First-principles data

compound  case  theory  lower frequency of the two N modes orthogonal to the reaction coordinate in a rigid host [cm^-1]  ν<sub>⊥</sub>(N) (higher of two modes perpendicular to the path, fixed host) [cm^-1]
the transition state for diffusion of N into the Ni/Si-terminated NiSi(010) surface  axes b < a < c, the most weakly bound atom of an adsorbed layer of 5.2 N atoms/nm² (3 per cell), with the others left on the surface, between its most stable site on the surface and that up to 2.15 Å deep  rev-vdW-DF2  457  642